| Formula | Space group | Case | Method | Remark | Highest stable charge [e] | Lowest stable charge [e] |
|---|---|---|---|---|---|---|
| alpha-GeTe | R3m | interstitial Ar | DD-RSH-CAM | the carriers may be the host's own; a charge may not be stable; a lower state may be missing; the guest may have taken a host atom's site; this method missed its lab check | 0.00 | -2 |
| rutile TiO2 | P42/mnm | Mo on Ti's site | DD-RSH-CAM | - | 2 | -1 |